TiSr2O3F2 (No. 129), (100)-oriented surface, 7.5 Å thick
functional: BEEF-vdW
remark: doubtful: it includes the strain energy of another functional's geometry
E_surf: 0.51 J m⁻²

Nb4HfC3 (No. 194), nitrogen-on-carbon substitution (NC) (site 2 of 2), with 5.56% nitrogen
functional: BEEF-vdW
electronic density of states near the Fermi level (within about 0.4 eV): 0.595 states/eV per atom

InCdAgSe3 (No. 8), (010)-oriented surface, 6.4 Å thick
functional: PBEsol+D3(BJ)
remark: doubtful: it includes the strain energy of another functional's geometry
E_surf: 0.62 J m⁻²

In5MnLa (No. 123), neutral indium-site vacancy (VIn) (11-fold site), 28-atom supercell
functional: PBEsol
electronic density of states near the Fermi level (within about 0.4 eV): 0.587 states/eV per atom
spin polarisation of the electronic states near the Fermi level: -28.82 %
total magnetization of the cell: 11.31 Bohr magnetons
maximum local spin moment: 3.280 Bohr magnetons

La2Pt3Ga4Al (P-4m2), Ba substituting for La, 1 in 8
functional: r2SCAN+SOC
remark: doubtful: it includes the strain energy of another functional's geometry
substitution energy: 1.28 eV

ZrHfSe2Te2 (No. 164), bismuth-on-selenium substitution (BiSe) (next to 3 Hf), site fraction 1/16
functional: r2SCAN+SOC
remark: doubtful: it includes the strain energy of another functional's geometry
substitution energy: 2.67 eV

epsilon-InSe (P-6m2), Rh substituting for In (site 2 of 2), 1 in 16
functional: r2SCAN+D3(BJ)
remark: doubtful
total magnetization of the cell: 0.222 Bohr magnetons
maximum local spin moment: 0.142 Bohr magnetons

Al4PtSi (No. 166)
functional: HSE06
electronic density of states near the Fermi level (within about 0.4 eV): 0.285 states/eV per atom

CoFeMnTi (No. 216), (110)-oriented surface, 6.1 Å thick
functional: PBEsol
remark: doubtful
magnetic moment: 0.73 μB/atom

MgScNiCu (F-43m), (110) surface, 6.6 Å film
functional: r2SCAN+rVV10
electronic density of states near the Fermi level (within about 0.2 eV): 0.730 states/eV per atom

Tl2ZnMgCs2F8 (No. 38)
functional: SevenNet-l3i5+D3(BJ) (machine-learned potential)
incompressibility: 33 GPa

Pd2NiSb6 (P-31m), (10-10) surface, 17.2 Å film
functional: HSE06
remark: doubtful: it includes the strain energy of another functional's geometry
E_surf: 0.73 J m⁻²

In2Al6As6BiSb (Cm)
functional: HSE06
enthalpy of formation: -0.40 eV/atom

InSnTe (R-3m)
functional: rev-vdW-DF2
enthalpy of formation: -0.19 eV/atom

In2Pd9Y (No. 123), silver-on-palladium substitution (AgPd) (site 4 of 4), site fraction 1/18
functional: LDA
electronic density of states near the Fermi level (within about 0.4 eV): 0.605 states/eV per atom

ZrMgN2 (No. 141), (101)-oriented surface, 16.0 Å thick
functional: HISS
calculated minimum vertical band gap: 2.597 eV